Computed values

| Compound | Case | Theory | Remark | Result |
|---|---|---|---|---|
| In-Ga-Zn oxide (amorphous, 3:1:1 metal atomic ratio) | O atom (bonded to 2 In and 2 Zn; 3.58 Å from the defect) at interstitial H (charge +1; as a hydroxyl; nearest metals In at 2.4 Å, Zn at 2.5 Å, Zn at 2.6 Å, In at 2.6 Å and In at 2.6 Å) | r2SCAN meta-GGA | such values missed their lab check; a learned potential made the glass | NQCC C_Q for ¹⁷O -1.70 MHz; η (EFG) 0.88 |
| NH3-aided breaking of the Si-Si bond by H2O under aqueous conditions in silicon modeled as the cluster SiH2F-SiH3 | 3 further explicit waters, etchant at 1 mol/L, associative path | DLPNO-CCSD(T)/CBS//B3LYP-D4 plus ωB97M-V/SMD solvation | this method missed its lab check; in ωB97M-V/SMD it lies below a neighboring minimum, so is no barrier from that side | ΔG(separated reactants → H-transfer TS3) at 25 °C 37.1 kJ mol⁻¹ |
| (111) face of bare aluminum | ordered monolayer of the phosphonic acid C11H23O3P (R-PO(OH)2 → RPO3H* + ½ H2, R = undec-10-enyl), 4.84 molecules per nm², 1 per cell | optB88-vdW on rev-vdW-DF2 geometries | not checked against measurements; a thicker slab binds a little more weakly | ΔE_rxn per molecule (vs uncoated surface + gas, negative if favourable) -3.78 eV |
| gaseous SiH(NH2)3 | name: triaminosilane | binary-encounter-Bethe (BEB) theory on G0W0 levels//ωB97X-D3(BJ) | this method missed its lab check | total electron-impact ionization cross section at the peak 12.1 Å² |